First-principles data

LiCo$_{3}$O$_{5}$ (space group P$\bar{1}$) | r2SCAN+U | volume: 9 Å³/atom
gallium(III) sulfide (space group C2/m) | r2SCAN, on the structure from r2SCAN, of the electrons alone, at long wavelengths | refractive index in r2SCAN: 2.708 | birefringence in r2SCAN: 0.069; vs measured: Ga2S3 (β, monoclinic, Cc): size of the birefringence = 0.0239 (single crystal)